First-principles data

When a (10-10) slab of β-diplatinum silicide (slab thickness = 16.9 Å) is calculated with r2SCAN+rVV10 (remark: doubtful: it includes the strain energy of another functional's geometry), the surface energy γ is 1.92 J/m^2. We ran SevenNet-0 (machine-learned potential) on a (001) slab of SnS2 (stannic sulfide) (Fd-3m) (slab thickness = 10.5 Å) and found that its surface energy γ is 0.26 J/m^2.